alpha-terbium(III) sulfide | r²SCAN | energy separation between the two highest valence bands 0.23 eV
orthorhombic Cu2SiS3 [Imm2] | r²SCAN | energy separation between the two highest valence bands 0.28 eV